Calculated properties

Cs2Cu2Cd2SeS3 (space group Cm) by evGW0@r2SCAN -> computed band-gap energy 3.33 eV
HgSe (space group Pnma), sheet, 1 layer by HSE06+D3 -> computed band-gap energy 1.81 eV; vs experiment: bulk HgSe (F-43m): band gap = 0.0 eV (zero-gap material)
LaZrGe (space group P4/nmm), neutral Zr vacancy, 24-atom cell by LDA -> density of states N(E) averaged over approximately EF ± 0.4 eV 1.175 states/eV per atom
MnRhAsO (space group P4/nmm), Cl_O, substituted fraction x = 1/8 by HSE06 (remark: doubtful: it includes the strain energy of another functional's geometry) -> substitution energy 1.37 eV
RbTlS (space group P3m1), (11-20) face, 4.3-Å-thick slab by PBEsol -> CBM depth below vacuum 1.80 eV
Rb2Cd2OSe2 (space group C2/m), P_Se, substituted fraction x = 1/8 by DD-RSH-CAM -> computed highest occupied to lowest unoccupied eigenvalue gap 1.530 eV, total magnetic moment per cell 1 μB, largest atomic spin magnetic moment 0.469 μB
Sr3HfGe2O9 (space group P-3m1), Ga_Ge, substituted fraction x = 1/6 by r2SCAN -> a-axis lattice constant 5.532 Å, cell parameter along the c axis 6.804 Å, average nearest-neighbor distance at the 6-coordinate dopant site 1.975 Å, atomic volume change ΔΩ/Ω0 1.033 %
CdAlSbSe (space group R3m), (11-20) face, 15.2-Å-thick slab by r2SCAN -> surface energy σ 0.48 J/m2
Mn2TiS4 (space group Cm) by PBEsol (remark: without LO-TO splitting) -> highest Γ-point phonon frequency 451 1/cm
SrCuAsF (space group P4/nmm) by MS1 -> density of states N(E) averaged over approximately EF ± 0.2 eV 0.364 states/eV per atom
Zr6AuSn2 (space group P31m), neutral Sn_Zr (4-fold site), 27-atom supercell by r2SCAN+SOC -> density of states N(E) averaged over approximately EF ± 0.4 eV 0.781 states/eV per atom
Ba2Au3Zn4Sn (space group C222) by optPBE-vdW -> density of states N(E) averaged over approximately EF ± 0.4 eV 0.500 states/eV per atom
PdAu4Ag4 (space group I4/mmm), (001) face, 4.0-Å-thick slab by r2SCAN -> mean nearest-neighbor separation 2.801 Å, distance between the top and bottom atomic planes of the slab 2.045 Å, minimum nearest-neighbour distance 2.766 Å
Cd2Zn2S3Se (space group Fmm2), Te_S (site 2 of 2), substituted fraction x = 1/12 by HSE06 (remark: doubtful: it includes the strain energy of another functional's geometry) -> substitution energy 0.86 eV
ε-InSe, Be_Se (site 2 of 2), substituted fraction x = 1/16 by optB86b-vdW (remark: doubtful: it includes the strain energy of another functional's geometry) -> substitution energy 3.68 eV
CaPd2In7 (space group I4/mmm), neutral Ca_Pd, vs. pure elements, 30 atoms/cell by vdW-DF-cx (remark: doubtful: it includes the strain energy of another functional's geometry) -> E_form 1.88 eV
FeCoZn, (110) film, about 10 Å thick by HSE06 -> magnetic moment 1.51 μB per atom
Ti2Ta2Zn (space group Fmmm), (100) surface, 6.9 Å film by SCAN+rVV10 (remark: doubtful: it includes the strain energy of another functional's geometry) -> surface energy σ 2.39 J/m2
Nb2AlC MAX phase (space group P63/mmc), S substituting for C, 1 in 8 by SOGGA11 -> density of states N(E) averaged over approximately EF ± 0.4 eV 0.417 states/eV per atom
NiCu4Al2 (space group R3m), (11-20) surface, 5.3 Å film by r2SCAN -> mean nearest-neighbor separation 2.408 Å, distance between the top and bottom atomic planes of the slab 4.198 Å, minimum nearest-neighbour distance 2.297 Å
HfPtS4 (space group P-3m1), neutral V_S (next to 3 Hf), vs. pure elements, 24 atoms/cell by r2SCAN (remark: doubtful: it includes the strain energy of another functional's geometry) -> E_form 4.24 eV
Rh5InAl4 (space group P4/mmm), (101) face, 8.7-Å-thick slab by LDA (remark: doubtful: it includes the strain energy of another functional's geometry) -> surface energy σ 2.81 J/m2
NiCuIn4, (101) surface slab, approx. thickness: 7 Å, orientation: {111} (parent cubic basis), substitution: Au for outermost In by PBEsol -> density of states N(E) averaged over approximately EF ± 0.2 eV 0.426 states/eV per atom
RuPb2 (space group I4/mcm) by PBEsol -> bulk elastic modulus 107 GPa